Calculated properties

vanadium on W's site beside C on S's site in free-standing monolayer 2H-WS2
functional: r²SCAN+rVV10+SOC
remark: such values missed their lab check
(-1/-2) double acceptor level above the valence band: 2.20 eV
(-1/-2) double acceptor level below the conduction band: -0.49 eV
ε(-1/-2) − E_vac: -3.53 eV

hydroxylated (0001) surface of α-Al2O3 with a bridging OH density of 15.3 nm⁻², Si atom (bonded to 2 F, and to O of the surface) of intact adsorbed SiF2, coverage 0.73 per nm²
functional: PBEsol ΔSCF on r²SCAN+rVV10 geometries
remark: not checked against measurements
ΔBE(Si 2p3/2) vs. gas-phase SiF2 (reference Si bonded to 2 F): -4.03 eV

amorphous In-Ga-Zn oxide (In:Ga:Zn = 1:1:4), O atom (neighbours Zn at 1.96 Å (which has 4 O), Zn at 1.97 Å (4 O), Zn at 2.01 Å (4 O), In at 2.22 Å (6 O)), defect-free, quenched sample 1
functional: r²SCAN
remark: not checked against measurements; a learned potential made the glass
initial-state ΔBE(O 1s) vs. the O mean in the defect-free film: -0.20 eV

polar orthorhombic (Pca21) HfO2 with Sc on 3.12% of the cation sites and Nb on 3.12% of the cation sites, stress-free, one quasi-random Hf30ScNbO64 cell, lowest unconstrained path found for polarization reversal in 32 formula units
functional: GGA-PBEsol
remark: not checked against measurements
switching barrier Eb: 56.6 meV per formula unit